Calculated properties

When Cr4MoW3N8 (P-3m1) is calculated with PET-OMat-S (machine-learned potential), the volume is 9.3 Å^3/atom.